{"formula": "NiSn4", "sg": "I4/mmm, no. 139", "xc": "MN15-L", "electronic DOS in a window of about ±0.2 eV centered on the Fermi energy [states/eV per atom]": 0.471}
{"formula": "Cu4KS3", "sg": "P4/mmm, no. 123", "xc": "HISS", "remark": "doubtful: the average over energy may be far from the value at the Fermi level itself, and can even change the other way", "electronic DOS in a window of about ±0.2 eV centered on the Fermi energy [states/eV per atom]": 0.329}